Calculated properties

- Cu$_3$AsTe$_4$ in Pmn2$_1$, no. 31, (010) face: RPBE adsorption energy of atomic oxygen at the GGA-RPBE level 1.79 eV
- MgCrPt$_2$ in P4/mmm, no. 123, (111) face: RPBE adsorption energy of atomic oxygen at the GGA-RPBE level -0.39 eV, RPBE E$_{ad}$(CO) -0.96 eV, RPBE ΔΔE_ads (O − CO) 0.57 eV
- YZnGaGe in P-3m1, (0001) surface: RPBE adsorption energy of atomic oxygen at the GGA-RPBE level -0.40 eV
- SmPt3Ge in P4mm, (001) surface: RPBE adsorption energy of atomic oxygen at the GGA-RPBE level -0.29 eV, RPBE E$_{ad}$(CO) -1.44 eV, RPBE ΔΔE_ads (O − CO) 1.15 eV
- Li$_2$Ni$_2$InO$_5$ in C2/m, no. 12, (31$\bar{2}$) face, slab: large: RPBE adsorption energy of atomic oxygen at the GGA-RPBE level 2.82 eV
- Pd$_3$B in Pnma, no. 62, (001) face: RPBE adsorption energy of atomic oxygen at the GGA-RPBE level -0.22 eV, RPBE E$_{ad}$(CO) -0.99 eV, RPBE ΔΔE_ads (O − CO) 0.77 eV
- Fe$_2$Pd$_5$Pt$_2$ in Cm, no. 8, (310) face: RPBE adsorption energy of atomic oxygen at the GGA-RPBE level 0.45 eV
- ScZrCu$_2$As$_3$ in R3m, no. 160, (0001) face: RPBE adsorption energy of atomic oxygen at the GGA-RPBE level 1.70 eV, RPBE E$_{ad}$(OOH) 4.14 eV, RPBE ΔΔE_ads (O − OOH) -2.45 eV
- PrNiAs$_2$ in P4/nmm, no. 129, (001) face: RPBE adsorption energy of atomic oxygen at the GGA-RPBE level 0.46 eV
- tetragonal Heusler Rh$_2$MnSb, (112) face: RPBE adsorption energy of atomic oxygen at the GGA-RPBE level 0.67 eV, RPBE E$_{ad}$(CO) -1.53 eV, RPBE ΔΔE_ads (O − CO) 2.21 eV
- FeNi$_2$ in Pmma, no. 51, (012) face: RPBE adsorption energy of atomic oxygen at the GGA-RPBE level -0.25 eV
- L10 FePt in P4/mmm, no. 123, (101) face, slab: large: RPBE adsorption energy of atomic oxygen at the GGA-RPBE level 0.15 eV
- YGe$_3$ in Cmcm, no. 63, (010) face, slab: large: RPBE adsorption energy of atomic oxygen at the GGA-RPBE level -1.71 eV
- Mg4Rh6GaP6 in Im-3m, (111) surface: RPBE adsorption energy of atomic oxygen at the GGA-RPBE level -0.12 eV, RPBE E$_{ad}$(CO) -1.13 eV, RPBE ΔΔE_ads (O − CO) 1.01 eV
- orthorhombic perovskite SrRhO$_3$, (100) face: RPBE adsorption energy of atomic oxygen at the GGA-RPBE level 1.95 eV, RPBE E$_{ad}$(OOH) 3.37 eV, RPBE ΔΔE_ads (O − OOH) -1.42 eV
- Ca2Ir2O7 in Fd-3m, (111) surface: RPBE adsorption energy of atomic oxygen at the GGA-RPBE level 1.54 eV, adsorption energy of atomic chlorine at the GGA-RPBE level -0.61 eV, oxygen adsorption energy minus chlorine adsorption energy calculated with the RPBE functional 2.15 eV
- Co2Ni13 in P-1, (2-10) surface, slab: large: RPBE adsorption energy of atomic oxygen at the GGA-RPBE level 0.16 eV
- Cr23C6-type Fe$_{23}$B$_6$, (111) face: RPBE adsorption energy of atomic oxygen at the GGA-RPBE level -0.72 eV
- ThCr2Si2-type As2Ni2Sm(103) slab: RPBE adsorption energy of atomic oxygen at the GGA-RPBE level 0.05 eV, RPBE E$_{ad}$(CO) -0.91 eV, RPBE ΔΔE_ads (O − CO) 0.97 eV
- Ir$_4$GaGe$_3$ in Pm, no. 6, (011) face: RPBE adsorption energy of atomic oxygen at the GGA-RPBE level 1.36 eV
- L12 YPd3 in Pm-3m, (111) surface, slab: large: RPBE adsorption energy of atomic oxygen at the GGA-RPBE level 0.30 eV
- Rh2Pd5Au6Hg2Cd12 in Cmmm, (010) surface: RPBE (remark: relaxed again to a volume 10% larger than its try's) adsorption energy of atomic oxygen at the GGA-RPBE level 2.63 eV
- CsRh$_3$O$_6$ in Cmcm, no. 63, (001) face, slab: large: RPBE adsorption energy of atomic oxygen at the GGA-RPBE level 3.26 eV, RPBE E$_{ad}$(OOH) 3.95 eV, RPBE ΔΔE_ads (O − OOH) -0.69 eV
- Pd$_3$Cu$_{21}$Ag$_2$Au$_{10}$ in Pmmm, no. 47, (100) face: RPBE adsorption energy of atomic oxygen at the GGA-RPBE level 1.19 eV, RPBE E$_{ad}$(OOH) 3.76 eV, RPBE ΔΔE_ads (O − OOH) -2.57 eV
- TlCoRhO$_4$ in Pmmn, no. 59, (010) face: RPBE (remark: relaxed again to a volume 9% larger than its try's) adsorption energy of atomic oxygen at the GGA-RPBE level 3.45 eV
- Nb$_7$Co$_6$Au$_8$Sn$_7$ in Amm2, no. 38, (001) face: RPBE adsorption energy of atomic oxygen at the GGA-RPBE level 2.22 eV, RPBE E$_{ad}$(OOH) 4.46 eV, RPBE ΔΔE_ads (O − OOH) -2.24 eV
- InTa$_6$C$_3$Se$_6$ in P$\bar{3}$1m, no. 162, (0001) face: RPBE adsorption energy of atomic oxygen at the GGA-RPBE level 2.21 eV
- SmIrIn in P$\bar{6}$2m, no. 189, (11$\bar{2}$1) face: RPBE adsorption energy of atomic oxygen at the GGA-RPBE level -1.19 eV
- orthorhombic La$_4$Ni$_3$O$_{10}$ in Cmce, no. 64, (010) face: RPBE adsorption energy of atomic oxygen at the GGA-RPBE level 2.26 eV
- Pt$_{12}$AlSn$_{11}$Te$_{12}$ in P1, no. 1, ($\bar{1}$11) face, slab: large: RPBE adsorption energy of atomic oxygen at the GGA-RPBE level 0.74 eV, RPBE E$_{ad}$(CO) -0.73 eV, RPBE ΔΔE_ads (O − CO) 1.47 eV
- Ta$_3$W in Immm, no. 71: RPBE adsorption energy of atomic oxygen at the GGA-RPBE level -2.19 eV
- fcc Fe, (111) face: RPBE adsorption energy of atomic oxygen at the GGA-RPBE level -0.99 eV, adsorption energy of atomic carbon at the GGA-RPBE level 1.61 eV, carbon adsorption energy minus oxygen adsorption energy calculated with the RPBE functional 2.60 eV